DFT results

| formula | symmetry | system | functional | remark | result | experiment |
|---|---|---|---|---|---|---|
| CdMn2Br6 | C2/m | sheet, 1 layer | HSE | - | net spin moment 1.11 μB per atom | - |
| YSc2In3N6 | P4/mmm, No. 123 | neutral V(In) defect (site 2 of 2), 48 atoms per supercell | r²SCAN | - | average outward relaxation of the first-neighbor shell around the defect 0.120 Å; maximum host-atom displacement Δr_max 0.159 Å | - |
| La2AlSi | Pmc21, No. 26 | (010)-oriented surface, thickness t = 18.2 Å | DFT-LDA | doubtful: it includes the strain energy of another functional's geometry | specific surface energy 1.23 J/m^2 | - |
| MgSbSe2I | C2/m | (010) surface, 8.1 Å film | DFT-LDA | - | electron affinity 4.33 eV | - |
| Cu2MoO5 | C2/m, No. 12 | - | r2SCAN+rVV10 | - | maximum local spin moment 0.682 μ_B | - |
| Sr2TiAlO6 | Fm-3m | La substituting for Sr, 1 in 8 | optB86b-vdW | doubtful: it includes the strain energy of another functional's geometry | substitution energy E_sub -3.38 eV | - |
| Y2PdAu3Al4 | P-4m2, No. 115 | Fe(Pd) defect, 1 out of 4 | r²SCAN | - | substitution energy E_sub 1.85 eV | - |
| Nb2Pt3S8Se2 | P-3m1, No. 164 | neutral V(Pt) defect (next to 6 Se), 45 atoms per supercell | rMS-RPBEl | doubtful: the cells may differ in a second way, such as a distortion that only some of them made, so their differences needn't come from the stated change | DOS within ~0.4 eV of EF 0.341 states/eV per atom | - |
| monazite-type SrSeO4 | - | (001)-oriented surface, thickness t = 3.5 Å | r²SCAN | - | specific surface energy 0.42 J/m^2 | - |
| Ba3Y2MoO9 | P-3m1, No. 164 | neutral V(Ba) defect (site 1 of 2), 30-atom cell, μi = μi(pure element) | r²SCAN | - | formation energy E_f 9.21 eV | - |
| LiRuO3 | R3c, No. 161 | - | GGA-PBEsol | - | average volume per atom 9.4 Å3/atom | - |
| TiV2C2 | R-3m | (11-20) surface, 8.8 Å film | GGA-PBEsol | - | DOS within ~0.2 eV of EF 0.605 states/eV per atom | - |
| Lu3Te2SeH3 | R32, No. 155 | - | PBEsol+D3(BJ) | doubtful | CBM effective mass 0.21 m0 | - |
| Fe2Pt4Ni3 | C2/m, No. 12 | - | r²SCAN | - | shortest interatomic distance 2.537 Å | - |
| In3PAs2 | I-4m2, No. 119 | (100)-oriented surface, thickness t = 6.4 Å | GGA-PBEsol | - | specific surface energy 0.64 J/m^2 | - |
| CdHg2Zn2Se5 | Cm | Ga substituting for Zn (site 1 of 2), 1 in 6 | HSE | - | calculated largest gap near EF 0.382 eV; calculated HOMO-LUMO energy gap ΔEHL 0.000 eV | - |
| Rb3RhF6 | P-1 | Ti substituting for Rh, 1 in 4 | HSE | - | calculated largest gap near EF 2.590 eV; calculated HOMO-LUMO energy gap ΔEHL 2.590 eV; cell spin magnetic moment 1 μ_B; maximum local spin moment 0.754 μ_B | - |
| ordered GaSe0.75S0.25 | Cm, No. 8 | isolated sheet, 2-layer | DFT-LDA | - | CBM effective mass 0.16 m0 | - |
| rutile GeO2 | P42/mnm | - | HSE | - | photon energy at which the absorption coefficient reaches 10 μm⁻¹ 6.058 eV; R at 589 nm 9.721 %; refractive index n (λ = 589 nm) 1.906; imaginary refractive index (589 nm) 0.000; refractive index n (λ = 193 nm) 2.120; imaginary refractive index (193 nm) 0.208 | refractive index = 2.016 (crystalline, 6-coordinated Ge, at 589 nm, mean over crystal directions if anisotropic) |
| ScZr4Ru5 | P4/mmm | (110) surface, 6.8 Å film | HSE | - | electron work function 4.30 eV | - |
| Bi2S2Te | R-3m, No. 166 | isolated sheet, 1L | r2SCAN+rVV10 | - | energy of cleavage 0.29 J/m^2 | - |
| LiLuTe2 | R-3m | (11-20) surface, 10.5 Å film | GGA-PBEsol | - | electron affinity 3.79 eV | - |
| 2H-TaSe2 | - | As(Ta) defect, 1 out of 8 | SCAN+rVV10 | - | DOS within ~0.4 eV of EF 0.543 states/eV per atom | - |
| BaMg2Ge2 | I4/mmm, No. 139 | (100)-oriented surface, thickness t = 9.2 Å | GGA-PBEsol | doubtful | DOS within ~0.2 eV of EF 0.327 states/eV per atom | - |
| U2O2Cl5 | Cmmm, No. 65 | - | PBEsol+U | - | maximum local spin moment 1.578 μ_B | - |
| FeCo4Ni4 | I4/mmm, No. 139 | Pt(Ni) defect, 1 out of 12 | r²SCAN | - | DOS within ~0.4 eV of EF 0.935 states/eV per atom; spin polarisation in the vicinity of the Fermi level -71.16 %; cell spin magnetic moment 38.83 μ_B; maximum local spin moment 3.033 μ_B | - |
| Ti3WGe4Si4 | P2, No. 3 | Ta(Ti) defect (next to 6 Ge, 4 Si, 2 Ti and 2 W), 1 out of 6 | OFR2 | doubtful: it includes the strain energy of another functional's geometry | substitution energy E_sub 0.72 eV | - |
| MgCd2ZnS4 | R3m, No. 160 | (11-20)-oriented surface, thickness t = 6.0 Å | HISS | - | calculated bandgap energy 3.66 eV | - |
| Sr8TeSe3H8 | C2/m, No. 12 | - | PET-OMat-S (machine-learned potential) | - | isotropic shear modulus μ (Hill approximation) 18.09 GPa; Hill Young's modulus EH 46.99 GPa; max. Γ phonon freq. (computed cell) 977.4 cm-1; formation energy referenced to the I4/mmm phases of Sr2TeH2 and Sr2SeH2 6.123 meV/atom; VRH Poisson's ratio 0.299; isotropic aggregate VP 3.867 km s⁻¹ | - |
| CoPdNi3 | Cm | (010) surface, 5.1 Å film | GGA-PBEsol | - | net spin moment 0.88 μB per atom | - |
| Cu6Zn5Ge | P2/m | (001) surface, 19.1 Å film | vdW-DF3-opt1 | doubtful: it includes the strain energy of another functional's geometry | specific surface energy 1.27 J/m^2 | - |
| MnSbS2Cl | Pnma | - | MACE-MPA-0 (machine-learned potential) | not the ground state | average volume per atom 24.6 Å3/atom | - |